Calculated properties

When hexagonal YH₃O₃(0001) surface (film thickness 7.0 Å) is calculated with DFT (r2SCAN), the electron affinity is 1.09 eV.
When orthorhombic BaSrMgAs₂(010) surface (No. 36) (film thickness 17.3 Å) is calculated with DFT-PBEsol, the electron affinity is 1.96 eV.
When a (110) thin film of zirconium(IV) oxide (ZrO₂) (ca. 7 Å thick) is calculated with DFT (LDA), the electron affinity is 2.61 eV.
When the (0001) face of rhombohedral nickel(II) stannate (NiSnO₃) (No. 148) (film thickness 9.2 Å) is calculated with SOGGA, the electron affinity is 4.84 eV.